MgHfTi₂O₇ [C2, no. 5], neutral O monovacancy (site 2 of 4), 33-atom supercell, elemental reference states; SevenNet-0 (machine-learned potential); E_f 6.25 eV
ScAgGa [P6̄m2, no. 187], neutral Ag-on-Ga antisite defect, 36-atom supercell, elemental reference states; PBEsol; E_f 1.06 eV
InGaAl₂P₄ [I4̄2m, no. 121], neutral P monovacancy, 40-atom supercell, elemental reference states; r2SCAN; E_f 4.02 eV
SrCaIr₂Si₂ [P4mm, no. 99], neutral Ir-on-Si antisite defect (site 2 of 2), 24-atom supercell, elemental reference states; LDA (remark: doubtful: it includes the strain energy of another functional's geometry); E_f 2.90 eV